Simulation summary

berlinite (aluminium orthophosphate), for T = 600 K; r²SCAN; lattice thermal conductivity along the a axis within a single 100 nm grain 2.1 W m-1 K-1; phonon thermal conductivity in the b direction inside one 100 nm grain 2.1 W m-1 K-1; lattice thermal conductivity along the c axis within a single 100 nm grain 4.0 W m-1 K-1
NaFeMo2O8 (space group C2/c), at 300 K; r2SCAN+U; lattice thermal conductivity along the a axis within a single 100 nm grain 1.9 W m-1 K-1; phonon thermal conductivity in the b direction inside one 100 nm grain 1.3 W m-1 K-1
Gd2ZnS2O14Te2 (space group #2), for T = 300 K; r²SCAN; lattice thermal conductivity along the a axis within a single 100 nm grain 2.0 W m-1 K-1; phonon thermal conductivity in the b direction inside one 100 nm grain 1.4 W m-1 K-1; lattice thermal conductivity along the c axis within a single 100 nm grain 1.4 W m-1 K-1
CrP3O9 (chromium(III) metaphosphate) (space group #14), for T = 600 K; r2SCAN+U; lattice thermal conductivity along the a axis within a single 100 nm grain 1.4 W m-1 K-1; phonon thermal conductivity in the b direction inside one 100 nm grain 1.3 W m-1 K-1; lattice thermal conductivity along the c axis within a single 100 nm grain 1.8 W m-1 K-1